Calculated properties

* reaction Zn(C2H5)2* → Zn(C2H5)* + C2H5* on Ir(111) precovered with 3.1 acac per nm², 1.61 nm² cell, acac: acetylacetonate: rev-vdW-DF2 (remark: the layer has a lower arrangement that the search missed; the layer rearranges into a higher form than its reference, and a lower one may exist; the search may have missed a lower arrangement of the layer; getting through the layer probably has a higher barrier) Zn-C distance in the transition state (breaking bond) 2.30 Å, magnitude of the transition state's imaginary frequency (rigid slab) 87 cm-1, net Bader charge on the adsorbate in the transition state 0.13 e, zero-point correction to the forward barrier -0.01 eV
* non-crystalline In–Ga–Zn oxide with [In]:[Ga]:[Zn] = 1:2:1, Zn atom (bonded to 4 O; 3.89 Å from the defect) at interstitial H (charge -1; as H on metal; nearest metals Zn at 1.7 Å, Ga at 1.9 Å, Zn at 2.4 Å, Ga at 2.5 Å and In at 3.4 Å): r2SCAN (remark: such values missed their lab check; a learned potential made the glass; usually not the lowest form at this charge) quadrupole coupling C_Q of ⁶⁷Zn 18.1 MHz, field-gradient asymmetry η 0.80
* amorphous SiO2 with 4.1 F per nm², ligand transfer F* + AlCl3 → Cl* + AlFCl2, which hands Cl to a top Si atom (originally bonded to 3 O and 1 F), 1.45 nm² cell: HSE06-D3(BJ)//r²SCAN+rVV10 (remark: not checked against measurements; one patch of a glass that a learned potential made; the surface is metastable, as it has a lower form) adsorption energy before reaction (negative if bound) -0.94 eV, reaction energy (from the separated reactants to the separated products) 0.31 eV, reaction energy (from the separated reactants to the adsorbed products, before desorption) -0.67 eV, desorption energy of the gaseous product 0.99 eV
* gaseous SiCl2(OSiMe3), name: dichloro(trimethylsiloxo)silicon: binary-encounter-Bethe (BEB) theory on G0W0 levels//ωB97X-D3(BJ) (remark: this method missed its lab check) peak total electron-impact ionization cross section 23.8 Å²